{"compound": "V_O with added H near the a-ZrO2/a-Al2O3 interface", "system": "5.4 Å from interface 1 on the amorphous ZrO2 side", "method": "TASK", "remark": "one site in one model; the passivant doesn't stay bonded at the defect; includes a wider rearrangement of the stack; the same calculation in HSE06 missed its lab check", "thermodynamic transition level ε(+3/+1) relative to the valence band maximum of amorphous ZrO2 [eV]": 2.41}